First-principles data

Task: estimate the r2SCAN-D4//ωB97X-D3(BJ) result for the gas-phase dissociative ionization e⁻ + Mo(CO)4(OH2) → Mo(CO)4 + H2O⁺ + 2 e⁻ (remark: not checked against measurements).
Answer: thermochemical reaction threshold ΔE(0 K) 13.30 eV

Task: estimate the r2SCAN-D4//ωB97X-D3(BJ) result for the reaction GaH3(py)(g) + e⁻ → GaH2(py)(g) + H⁻(g) (py: pyridine) (remark: not checked against measurements).
Answer: thermochemical reaction threshold ΔE(0 K) 2.54 eV

Task: estimate the PBE0-D3(BJ)//ωB97X-D3(BJ) result for the gas-phase dissociative ionization e⁻ + SiFCl2I → SiCl2I + F⁺ + 2 e⁻ (remark: not checked against measurements).
Answer: thermochemical reaction threshold ΔE(0 K) 23.60 eV

Q: What does B2GP-PLYP-D3(BJ)//ωB97X-D3(BJ) give for the gas-phase dissociative ionization e⁻ + B(NH2)2 → B(NH2) + NH2⁺ + 2 e⁻ (remark: not checked against measurements)?
A: The thermochemical reaction threshold ΔE(0 K) is 15.06 eV.

Task: estimate the ωB97M-V//ωB97X-D3(BJ) result for the gas-phase EI fragmentation TiCl3(NC4H8) + e⁻ → [TiCl2(NC4H8)]⁺ + Cl + 2e⁻ (ligand: pyrrolidino) (remark: not checked against measurements).
Answer: thermochemical reaction threshold ΔE(0 K) 11.57 eV

Q: What does B2GP-PLYP-D3(BJ)//ωB97X-D3(BJ) give for the gas-phase dissociative ionization e⁻ + Rh(Me-amd)(C2H4) → Rh(Me-amd) + C2H4⁺ + 2 e⁻ (Me-amd: N,N'-dimethylacetamidinato) (remark: not checked against measurements; a ground state's spin is unsure; spin-contaminated)?
A: The thermochemical reaction threshold ΔE(0 K) is 12.53 eV.

Q: What does CCSD(T)//ωB97X-D3(BJ) give for the gas-phase ion-pair formation e⁻ + AsO2Cl → AsO2⁺ + Cl⁻ + e⁻ (remark: not checked against measurements)?
A: The thermochemical reaction threshold ΔE(0 K) is 9.79 eV.

Task: estimate the ωB97M-V//ωB97X-D3(BJ) result for the electron-impact fragmentation of Si(SiH3)F gas into the positive ion SiF⁺ and the negative ion SiH3⁻ (remark: not checked against measurements).
Answer: thermochemical reaction threshold ΔE(0 K) 8.16 eV